{"compound": "Si-site B at the (011) twin boundary in the C54 phase of TiSi2", "system": "area per solute 1.13 nm², axis convention a < b < c", "method": "DFT (r2SCAN)", "remark": "not checked against measurements", "segregation energy from a substitutional site in bulk TiSi2 (negative if bound) (most stable site) [eV]": -0.58}